Calculated properties

crystal  symmetry  theory  remark  result
Ba2SrZnS4  P2/m  r²SCAN+SOC  doubtful  hole mass (harmonic mean over directions) 0.577 m_e
H2InF5  P1  rVV10  doubtful  hole mass (harmonic mean over directions) 7.662 m_e
InAlO3  R3c  r²SCAN  -  hole mass (harmonic mean over directions) 2.754 m_e
copper cadmium germanium sulfide (Cu2CdGeS4)  I-42m  GGA-PBEsol  -  hole mass (harmonic mean over directions) 0.225 m_e; shear modulus (Hill average) 29.19 GPa; Young's modulus (Hill average) 78.09 GPa; elastic constant C11 106.0 GPa; elastic constant C12 71.85 GPa
SrMg2Hf2O7  I4/mmm  AK13  -  hole mass (harmonic mean over directions) 1.901 m_e
CsKS  P4_2/mmc  GGA-PBEsol  -  hole mass (harmonic mean over directions) 1.774 m_e; shear modulus (Hill average) 5.61 GPa; Young's modulus (Hill average) 15.21 GPa; elastic constant C11 26.63 GPa; elastic constant C12 15.24 GPa
BiSbS2F2  Pmn21  r²SCAN+D3(BJ)-ATM+SOC  -  hole mass (harmonic mean over directions) 0.764 m_e
KLi2As  R3m  r²SCAN  doubtful  hole mass (harmonic mean over directions) 0.539 m_e
LaTlOSe2  Aem2  r²SCAN  -  hole mass (harmonic mean over directions) 0.629 m_e
half-Heusler HfPtGe  F-43m  SCAN  -  hole mass (harmonic mean over directions) 0.323 m_e
K2PbSeSO8  R3m  GGA-PBEsol  -  hole mass (harmonic mean over directions) 2.918 m_e; highest zone-centre vibration of the computed cell 1098 cm⁻¹
In2Ga3AlP6  P-4m2  DFT-LDA  -  hole mass (harmonic mean over directions) 0.196 m_e
ZrRuBr6  P31m  TM  doubtful  hole mass (harmonic mean over directions) 7.416 m_e
CdHg2Zn3S6  P3m1  TM  -  hole mass (harmonic mean over directions) 0.290 m_e
Pb2SnSTe2  P-3m1  GGA-PBEsol  -  hole mass (harmonic mean over directions) 0.095 m_e
Lu2H2ClI3  P3m1  rVV10  -  hole mass (harmonic mean over directions) 1.123 m_e; shear modulus (Hill average) 17.06 GPa; Young's modulus (Hill average) 43.28 GPa; elastic constant C11 92.06 GPa; elastic constant C12 26.81 GPa
K3Ca2F7  I4/mmm  r²SCAN+D3(BJ)-ATM  doubtful  hole mass (harmonic mean over directions) 6.153 m_e
SrCaS2  R-3m  vdW-DF-cx  -  hole mass (harmonic mean over directions) 0.487 m_e
Cs2SrSn2Se4  C2/m  optB88-vdW  -  hole mass (harmonic mean over directions) 0.702 m_e; shear modulus (Hill average) 9.97 GPa; Young's modulus (Hill average) 25.76 GPa; Poisson's ratio (Hill average) 0.292; longitudinal speed of sound in a polycrystal 2.723 km/s; transverse speed of sound in a polycrystal 1.475 km/s
Cd4SSe2Te  Pmm2  r²SCAN  -  hole mass (harmonic mean over directions) 0.257 m_e
Ag3NbS4  P-43m  vdW-DF  -  hole mass (harmonic mean over directions) 0.873 m_e; shear modulus (Hill average) 8.95 GPa; Young's modulus (Hill average) 23.97 GPa; elastic constant C11 51.08 GPa; elastic constant C12 11.90 GPa
Ca2LaTaO6  R-3  r²SCAN+rVV10  -  hole mass (harmonic mean over directions) 2.813 m_e
K3MgZnBiO6  C2  GGA-PBEsol  doubtful  hole mass (harmonic mean over directions) 2.610 m_e
Pb3HfTi2O9  P4mm  r²SCAN+rVV10  doubtful: it relaxed to a cell whose proportions differ from the given one's by over 8%  hole mass (harmonic mean over directions) 0.521 m_e